First-principles data

| crystal | case | theory | remark | result |
|---|---|---|---|---|
| the reaction CH3C(C)C(C)CH2* → CH2C(C)C(C)CH2* + H* on Al/Ru-terminated RuAl(110) | - | rev-vdW-DF2 | - | carbon-hydrogen distance in the activated complex (bond being broken) 1.39 Å; rigid-slab imaginary frequency at the first-order saddle point, given as a positive number 641 1/cm; net atomic Bader charges summed over the adsorbate in the transition state -1.60 e; E_ZPE(TS) − E_ZPE(IS) -0.14 eV |
| the reaction CH3CH2CH2CH* → CH3CH2CH2C* + H* on Si/Ti-terminated C54-TiSi2(131) (axes a < b < c) | - | rev-vdW-DF2 | - | carbon-hydrogen distance in the activated complex (bond being broken) 1.64 Å; rigid-slab imaginary frequency at the first-order saddle point, given as a positive number 1065 1/cm; net atomic Bader charges summed over the adsorbate in the transition state -1.45 e; E_ZPE(TS) − E_ZPE(IS) -0.14 eV |
| bond-breaking step Mo(CH₂CHCH₂)₄* → Mo(CH₂CHCH₂)₃(CH₂CHCH)* + hydrogen adatom on molybdenum (110) with a preadsorbed CH₂CHCH₂ density of 2.9 nm⁻² | cell cross-section 1.75 nm^2 | rev-vdW-DF2 | the layer rearranges into a higher form than its reference, and a lower one may exist; the search may have missed a lower arrangement of the layer; a lower path may have been missed | carbon-hydrogen distance in the activated complex (bond being broken) 1.53 Å; rigid-slab imaginary frequency at the first-order saddle point, given as a positive number 1143 1/cm; net atomic Bader charges summed over the adsorbate in the transition state -1.28 e; E_ZPE(TS) − E_ZPE(IS) -0.16 eV |
| the reaction Ru(MeCp)2* → Ru(cyclo[C(CH2)CHCHCHCH])(MeCp)* + H* on Ru(0001) precovered with 7.5 CO per nm² | 1.59 nm² cell | rev-vdW-DF2 | - | carbon-hydrogen distance in the activated complex (bond being broken) 1.50 Å; rigid-slab imaginary frequency at the first-order saddle point, given as a positive number 968 1/cm; net atomic Bader charges summed over the adsorbate in the transition state 0.27 e; E_ZPE(TS) − E_ZPE(IS) -0.13 eV |
| reaction Sc(acac)3* → Sc(CH3C(O)CHC(CH2)O)(acac)2* + H* on Al/Sc-terminated Al3Sc(111) precovered with 10.3 Sc per nm² | 2.03 nm² cell, acac: acetylacetonate | rev-vdW-DF2 | the surface itself rearranges | carbon-hydrogen distance in the activated complex (bond being broken) 1.37 Å; rigid-slab imaginary frequency at the first-order saddle point, given as a positive number 778 1/cm; E_ZPE(TS) − E_ZPE(IS) -0.16 eV |
| the reaction CH2CH* → C2H2* + H* on Ir(100) | - | rev-vdW-DF2 | - | carbon-hydrogen distance in the activated complex (bond being broken) 1.44 Å; rigid-slab imaginary frequency at the first-order saddle point, given as a positive number 749 1/cm; net atomic Bader charges summed over the adsorbate in the transition state -0.30 e; E_ZPE(TS) − E_ZPE(IS) -0.05 eV |
| cyclo[CH₂CH₂CH₂CH₂CH₂]* → cyclo[CH₂CH₂CH₂CH₂CH]* + H* step on η2-CuAl(001) (Al/Cu termination, axes b < c < a) | - | rev-vdW-DF2 | - | carbon-hydrogen distance in the activated complex (bond being broken) 1.59 Å; rigid-slab imaginary frequency at the first-order saddle point, given as a positive number 1086 1/cm; net atomic Bader charges summed over the adsorbate in the transition state -0.60 e; E_ZPE(TS) − E_ZPE(IS) -0.17 eV |
| reaction CH₄* → CH₃* + H* on Si-terminated Mo₃Si(110) precovered with 7.4 CH₃ per nm² | cell cross-section 1.35 nm^2 | rev-vdW-DF2 | the layer has a lower arrangement that the search missed; the barrier may be too high, as the path starts above the reactants' lowest state; the layer rearranges into a higher form than its reference, and a lower one may exist | carbon-hydrogen distance in the activated complex (bond being broken) 1.61 Å; rigid-slab imaginary frequency at the first-order saddle point, given as a positive number 619 1/cm; net atomic Bader charges summed over the adsorbate in the transition state -0.51 e; E_ZPE(TS) − E_ZPE(IS) -0.08 eV |